DFT results

Ti₄WCu₃ in P4/mmm / PBEsol / C13: 122.8 GPa / C33: 183.2 GPa / C44: 68.15 GPa / maximum site-projected spin moment: 0.598 μ_B / Poisson's ratio (Voigt–Reuss–Hill average): 0.343 / speed of sound (longitudinal, polycrystalline): 5.239 km s⁻¹